1. trigonal SnZn2SeTe2 [P-3m1, trigonal]: DFT-PBEsol average DOS within approximately ±0.2 eV of the Fermi level 0.198 states/eV per atom
2. hexagonal niobium nitride (NbN) [P6_3mc, hexagonal]: DFT-PBE average DOS within approximately ±0.2 eV of the Fermi level 0.300 states/eV per atom, avg. Fermi velocity v_F 3.247 10⁵ m/s, total energy with respect to the WC structure type 380.7 meV/atom
3. Cd3Al5 [P2/m]: WC average DOS within approximately ±0.2 eV of the Fermi level 0.367 states/eV per atom
4. TaGa2 [P6/mmm]: DFT-PBE average DOS within approximately ±0.2 eV of the Fermi level 0.530 states/eV per atom, avg. Fermi velocity v_F 4.442 10⁵ m/s, orientationally averaged unscreened plasma frequency 4.925 eV, in-plane Drude plasma frequency 4.604 eV, bare c-axis plasma frequency ω_p,c 5.511 eV, mean ρ_0 × λ over crystal directions 12.24 10⁻¹⁶ Ω m²